Simulation summary

Q: What does r2SCAN give for the (100) tetragonal Ti2Pt surface in I4/mmm (film 6.3 angstroms in thickness)?
A: The density of states within about 0.2 eV of the Fermi level is 0.936 states/eV per atom.

Task: estimate the HSE06 result for monoclinic Ag2HgGeTe2S2 in C2 (remark: doubtful: it includes the strain energy of another functional's geometry).
Answer: energy of mixing from Ag2HgGeTe4 and Ag2HgGeS4 in the I-4 structure 27.75 meV/atom

Task: estimate the r²SCAN+D3(BJ)-ATM result for a neutral sulfur antisite on the indium site (next to 1 Ga and 3 Se) in a sheet of In3GaSe3S (simulation box of 32 atoms) (remark: doubtful).
Answer: ionization potential 5.98 eV

Task: estimate the PBEsol result for a neutral Al interstitial in In5Al3Sb8 in Cm (48-atom cell, from the pure elements).
Answer: defect formation energy 1.72 eV